First-principles data

[r²SCAN+rVV10] one C atom on free-standing monolayer hexagonal BN containing one divacancy, TS geometry for crossing the membrane (remark: the top is a crossing of two spin states, not a saddle): calculated occupied–unoccupied gap at the Brillouin-zone centre (70-atom periodic sheet) = 1.31 eV